| crystal | space group | case | method | result |
|---|---|---|---|---|
| PbB₂ZrS₃O₃ | P1, No. 1 | - | SevenNet-l3i5 (machine-learned potential) | Voigt–Reuss–Hill shear modulus 19.48 GPa; Hill Young's modulus E_H 48.14 GPa; largest normal-mode wavenumber at the simulation cell's Brillouin-zone center 1224 cm-1; PbB₂ZrO₆–PbB₂ZrS₆ mixing energy (R3̄ endmembers as reference) 6.434 meV atom⁻¹; Voigt-Reuss-Hill Poisson ratio ν_VRH 0.236; longitudinal sound velocity v_l (polycrystalline) 3.603 km s⁻¹ |
| HfSn₃S₃Se₅ | P3m1, No. 156 | uniaxial strain ∥ [112̄0]: +0.5% | LDA | ΔE vs. the undeformed cell 0.185 meV atom⁻¹; uniaxial stress (tension positive) 0.538 GPa |
| La₃AlO | Pm3̄m, No. 221 | - | PBEsol | λ 0.293; electron mean free path (EMFP) at 300 K 8.514 nm |
| CuNi₄AlP | P4/mmm, No. 123 | - | r2SCAN | N(E) within ~0.2 eV of E_F 0.473 states/eV per atom |